Calculated properties

Calculations on a Cl atom (in Cl3Si; bonded to Si; Cl-Si 2.06 Å; one of 2 alike) of the adsorbed product of the step Si2Cl6 → SiCl3* + SiCl3* (SiCl3 = trichlorosilyl) on bare InP(110) (coverage 0.68 per nm²) with r²SCAN+rVV10 (remark: the product may have lower forms) yield a height h above the top non-H atom of the adsorbate-free slab of 3.5 Å.
Calculations on a Cl atom (in Cl3Si; bonded to Si, and to Ti of the surface; Cl-Si 2.18 Å, Cl-surface Ti 2.66 Å) of the adsorbed product of the step Si2Cl6 → SiCl3* + SiCl3* (SiCl3 = trichlorosilyl) on pristine (110) facet of rutile-type TiO2 (coverage 0.87 per nm²) with r²SCAN+rVV10 (remark: the product may have lower forms) yield a height h above the top non-H atom of the adsorbate-free slab of 1.3 Å.